DFT results

DFT-PBE gives DyLaNi10 (space group Immm) a volume of 14 Å^3/atom.